## ThRu3B2 (P6/mmm)
r2SCAN meta-GGA results
density: 11.41 g/cm³
energy above competing phases: 19 meV/atom
cohesive energy: 6.73 eV/atom
states at Fermi level: 0.65 per eV per atom

## SrIr2Si2 (I4/mmm)
DFT (PBE) results
density: 9.73 g/cm³
energy above competing phases: -112 meV/atom
cohesive energy: 5.94 eV/atom
states at Fermi level: 0.27 per eV per atom

## RbPd2P2 (P4/mmm)
r2SCAN meta-GGA results
density: 5.26 g/cm³
energy above competing phases: 96 meV/atom
cohesive energy: 3.63 eV/atom
states at Fermi level: 0.67 per eV per atom

## Th(NH2)N (P21)
r2SCAN+rVV10 results
density: 7.87 g/cm³
energy above competing phases: -10 meV/atom
cohesive energy: 5.21 eV/atom
measured: Th(NH2)N (R-3m): density = 7.01 g/cm³ (powder, X-ray density)